DFT results

When HfF4 (I4_1/amd) is calculated with r²SCAN, the energy separation ΔE to the next valence band is 0.14 eV.
We ran r²SCAN on La2Co2In (Cmmm) and found that its mean atomic volume is 24.0 A^3/atom.